First-principles data

Ag$_7$Cu (C2/m, No. 12) was studied in DFT (PBEsol), where its electronic density of states near the Fermi level (within about 0.2 eV) equals 0.253 states/eV per atom.
NaCa$_2$Ga$_4$ (Immm, No. 71) was studied in DFT (PBEsol), where its electronic density of states near the Fermi level (within about 0.2 eV) equals 0.422 states/eV per atom.
Within optB88-vdW, Nb$_5$Te$_2$ (I4/mmm, No. 139) is found to have an electronic density of states near the Fermi level (within about 0.2 eV) of 0.958 states/eV per atom.
CaPt$_2$GaPb (P4/nmm, No. 129) (-2.4% biaxial strain parallel to (001), zero out-of-plane strain) was studied in LAK, where its electronic density of states near the Fermi level (within about 0.2 eV) equals 0.437 states/eV per atom.